Computed values

formula	space group	system	functional	remark	principal ²⁷Al hyperfine value (smallest in size) [MHz]	principal ²⁷Al hyperfine value (middle in size) [MHz]	principal ²⁷Al hyperfine value (largest in size) [MHz]
alpha-Al2O3	R-3c	Ge on Al's site, charge 0, spin 1/2, about C3 symmetry, nucleus: Al with 6 O at 1.84 to 1.99 Å, 3.46 Å from the atom with the most spin, mean of 3 alike	HSE06	this charge is never the stable one; the isotropic part lacks core polarization	2.28	2.66	4.67
w-aluminium nitride	-	N_Al center, charge -2, spin 1, about Cs symmetry, nucleus: Al with 4 N at 1.86 to 1.92 Å, 2.89 Å from the atom with the most spin	HSE06	the isotropic part lacks core polarization	29.6	29.8	40.4